Within r2SCAN, Si replacing Hf adjacent to N replacing O (SiHf–NO) in HfZrO<sub>4</sub> (Pc, no. 7) (polar orthorhombic phase, Hf and Zr in alternate (001) planes, charge +3, on the O site with 2 Hf at 2.04 to 2.13 Å and 1 Zr at 2.17 Å) (remark: such values missed their lab check) is found to have a defect-induced change in the 1s binding energy of one oxygen atom 1.9 Å from the center of the defect (initial-state model, relative to the perfect crystal) of 2.11 eV, a defect-induced change in the 1s binding energy of one oxygen atom 2.0 Å from the center of the defect (initial-state model, relative to the perfect crystal) of 2.04 eV, a defect-induced change in the 1s binding energy of one oxygen atom 2.2 Å from the center of the defect (initial-state model, relative to the perfect crystal) of 0.73 eV, a defect-induced change in the 1s binding energy of one oxygen atom 2.4 Å from the center of the defect (initial-state model, relative to the perfect crystal) of 0.77 eV, a defect-induced change in the 1s binding energy of one oxygen atom 2.5 Å from the center of the defect (initial-state model, relative to the perfect crystal) of 0.82 eV and a defect-induced change in the 1s binding energy of one oxygen atom 2.8 Å from the center of the defect (initial-state model, relative to the perfect crystal) of 0.78 eV.
Within r2SCAN, S replacing O adjacent to Lu replacing Hf (SO–LuHf) in monoclinic HfO<sub>2</sub> (charge +3, on the O site with 3 Hf at 2.04 to 2.14 Å) (remark: such values missed their lab check) is found to have a defect-induced change in the 1s binding energy of one oxygen atom 1.4 Å from the center of the defect (initial-state model, relative to the perfect crystal) of 3.05 eV, a defect-induced change in the 1s binding energy of one oxygen atom 2.1 Å from the center of the defect (initial-state model, relative to the perfect crystal) of 0.58 eV, a defect-induced change in the 1s binding energy of one oxygen atom 2.2 Å from the center of the defect (initial-state model, relative to the perfect crystal) of 0.67 eV, a defect-induced change in the 1s binding energy of one oxygen atom 2.8 Å from the center of the defect (initial-state model, relative to the perfect crystal) of 0.55 eV, a defect-induced change in the 1s binding energy of one oxygen atom 2.9 Å from the center of the defect (initial-state model, relative to the perfect crystal) of 3.32 eV and a defect-induced change in the 1s binding energy of one oxygen atom 3.0 Å from the center of the defect (initial-state model, relative to the perfect crystal) of 0.61 eV.
Hf on La's site next to Zr on La's site in hexagonal La2O3 (P-3m1) (charge +2, on the O site with 4 La at 2.37 to 2.45 Å) was studied in r2SCAN (remark: such values missed their lab check), where its defect-induced change in the 1s binding energy of one oxygen atom 4.0 Å from the center of the defect (initial-state model, relative to the perfect crystal) equals 0.45 eV and its defect-induced change in the 1s binding energy of one oxygen atom 4.3 Å from the center of the defect (initial-state model, relative to the perfect crystal) equals 0.54 eV.
Within r2SCAN, Y on Hf's site next to interstitial H in HfSiO4 (I41/amd) (charge 0) (remark: such values missed their lab check) is found to have a defect-induced change in the 1s binding energy of one oxygen atom 3.0 Å from the center of the defect (initial-state model, relative to the perfect crystal) of -0.43 eV, an initial-state O 1s ΔBE referenced to the defect-free host (1 atom, distance to defect center 3.2 Å, algebraic minimum over 2 nonequivalent sites at that distance) of -0.39 eV, an O 1s BE shift vs. defect-free bulk in the initial-state approximation (single atom 3.2 Å from the defect centre, higher-valued of 2 environments at this distance) of 0.19 eV, a defect-induced change in the 1s binding energy of one oxygen atom 3.3 Å from the center of the defect (initial-state model, relative to the perfect crystal) of -0.32 eV and a defect-induced change in the 1s binding energy of one oxygen atom 3.5 Å from the center of the defect (initial-state model, relative to the perfect crystal) of 0.22 eV.
Zn replacing Ga adjacent to In replacing Ga (ZnGa–InGa) in beta-Ga<sub>2</sub>O<sub>3</sub> (charge -1, on the Ga site with 6 O at 1.94 to 2.07 Å) was studied in r2SCAN (remark: such values missed their lab check), where its defect-induced change in the 1s binding energy of one oxygen atom 3.2 Å from the center of the defect (initial-state model, relative to the perfect crystal) equals -0.79 eV, its defect-induced change in the 1s binding energy of one oxygen atom 3.3 Å from the center of the defect (initial-state model, relative to the perfect crystal) equals -0.82 eV and its initial-state contribution to the O 1s XPS binding-energy shift from the pristine crystal, averaged over 2 atoms 3.4 Å from the defect centre equals -0.44 eV.
Within r2SCAN, Zn replacing Al adjacent to Cl replacing O (ZnAl–ClO) in corundum (Al<sub>2</sub>O<sub>3</sub>) (charge 0) (remark: such values missed their lab check) is found to have a defect-induced change in the 1s binding energy of one oxygen atom 3.7 Å from the center of the defect (initial-state model, relative to the perfect crystal) of 0.12 eV, a defect-induced change in the 1s binding energy of one oxygen atom 3.9 Å from the center of the defect (initial-state model, relative to the perfect crystal) of 0.15 eV, a defect-induced change in the 1s binding energy of one oxygen atom 4.3 Å from the center of the defect (initial-state model, relative to the perfect crystal) of -0.20 eV, a defect-induced change in the 1s binding energy of one oxygen atom 4.8 Å from the center of the defect (initial-state model, relative to the perfect crystal) of 0.32 eV and a defect-induced change in the 1s binding energy of one oxygen atom 5.0 Å from the center of the defect (initial-state model, relative to the perfect crystal) of -0.23 eV.
Within r2SCAN, Hf on Zr's site next to Nb on Zr's site in monoclinic ZrO2 (P21/c) (charge +1) (remark: such values missed their lab check) is found to have an O 1s BE shift vs. defect-free bulk in the initial-state approximation (single atom 2.9 Å from the defect centre, higher-valued of 2 environments at this distance) of 0.48 eV, a defect-induced change in the 1s binding energy of one oxygen atom 3.2 Å from the center of the defect (initial-state model, relative to the perfect crystal) of 0.10 eV, a defect-induced change in the 1s binding energy of one oxygen atom 3.8 Å from the center of the defect (initial-state model, relative to the perfect crystal) of 0.82 eV, an initial-state contribution to the O 1s XPS binding-energy shift from the pristine crystal, averaged over 2 atoms 3.9 Å from the defect centre of 0.10 eV, a defect-induced change in the 1s binding energy of one oxygen atom 4.0 Å from the center of the defect (initial-state model, relative to the perfect crystal) of 0.34 eV and a defect-induced change in the 1s binding energy of one oxygen atom 4.2 Å from the center of the defect (initial-state model, relative to the perfect crystal) of 0.25 eV.
Within r2SCAN, Mg replacing Sc adjacent to F replacing O (MgSc–FO) in cubic Sc<sub>2</sub>O<sub>3</sub> (Ia-3, no. 206) (charge 0, on the Sc site with 6 O at 2.12 Å) (remark: such values missed their lab check) is found to have an O 1s BE shift vs. defect-free bulk in the initial-state approximation (single atom 3.5 Å from the defect centre, higher-valued of 2 environments at this distance) of 0.10 eV and a defect-induced change in the 1s binding energy of one oxygen atom 4.9 Å from the center of the defect (initial-state model, relative to the perfect crystal) of 0.16 eV.